Simulation summary

TASK on r²SCAN geometries gives diamond (space group Fd-3m) doped with 1.56 at.% substitutional tellurium on carbon sites (2.8×10²¹ atoms/cm³) (periodic doping, neutral charge state, lattice vectors held at pristine r2SCAN values, 3m symmetry at the dopant, SOC off) (remark: not checked against measurements; another form is close in energy, and other methods may prefer it) a calculated band centre of the Te p gap band above the VBM of 3.59 eV, a calculated bottom of the Te p level in the gap, above the valence band edge of 3.08 eV, a calculated maximum energy of the Te p level in the gap above the VBM of 3.82 eV, a filling fraction of the gap level with Te p character of 100 % and a Te localization of the in-gap Te-p level of 35 %.